First-principles data

ZnO, vacancy-In pair (V_O–In_Zn) | HSE06 | metastable (3+/2+) CTL above the VBM: 0.89 eV | metastable (3+/2+) CTL below the CBM: 1.64 eV | metastable (2+/+) CTL above the VBM: 0.51 eV | metastable (2+/+) CTL below the CBM: 2.02 eV
double perovskite Sr₂MnReO₆(101̄), top layer O, then O and O | r2SCAN | direction-averaged surface stress (tensile positive): 1.3 N/m